DFT results

Compound & Space group & Case & Method & Remark & Result & measured \\
\hline
antifluorite Rb2Se & Fm-3m, cubic & - & PET-OMAD-S (machine-learned potential) & - & G_Hill 4.79 GPa; E_VRH 12.94 GPa; C11 23.20 GPa; C12 10.01 GPa; C44 3.86 GPa; ν_H 0.350 & - \\
NaCl-type ScP & - & - & PBEsol & - & ν_H 0.235; isotropic aggregate V_P 7.470 km/s; aggregate shear-wave velocity V_S 4.395 km/s; Debye temperature from elastic constants 552.0 K & - \\
MoZr3N4 & P-6m2, hexagonal & - & r2SCAN & - & V/N 11 Å³/atom & - \\
cubic ZrC & - & at 3 GPa & PET-OMAD-S (machine-learned potential) & - & bulk modulus K 229 GPa & ZrC (rock salt, Fm-3m) at ambient pressure: bulk modulus = 223.1 GPa (single crystal, from stiffness constants) \\
ZnTe & F-43m & +1% biaxial strain in the (111) plane & CHGNet 0.3.0 (machine-learned potential) & - & energy relative to the unstrained structure 0.913 meV/atom; average in-plane stress (tensile positive) 0.486 GPa & - \\
CuNa2KO2 & I4mm, tetragonal & at 4 GPa & PBEsol & doubtful & direction-averaged hole mass m_h (harmonic mean) 2.366 m₀ & - \\
AuGa2 & Fm-3m & - & PBEsol & - & electron MFP at 300 K 11.35 nm & - \\
tetragonal ZrH2 & - & - & PBEsol & - & ρ(300 K) 13 μΩ cm & - \\